When tetragonal AgGaS$_{2}$ is calculated with vdW-DF3-opt2, the formation energy from the elements is -0.6 eV per atom. Measurements on it find a formation enthalpy of -302.8 kJ/mol, or -0.7846 eV/atom (298 K, EMF).